Task: estimate the G0W0 from r2SCAN result for InLuO₃ (P6₃cm) (start: r²SCAN).
Answer: lowest direct Eg^QP (G0W0 from r2SCAN) 4.02 eV and difference between the direct and fundamental band gaps (G0W0 from r2SCAN) 0.26 eV

Task: estimate the RPBE result for a (110)-oriented Ga₃BiTe₂ surface (I4/mmm).
Answer: surface energy γ 0.09 J/m²

Task: estimate the DFT (r2SCAN) result for Ho3Ni2Sn3 (Cmcm).
Answer: calculated density 9.29 g cm⁻³, energy relative to the most stable decomposition products 3 meV per atom and density of states at the Fermi energy 0.35 per eV per atom

Q: What does r2SCAN+rVV10 give for CdMg₄Se₅ (Cmc2₁)?
A: The bulk modulus B is 51 GPa.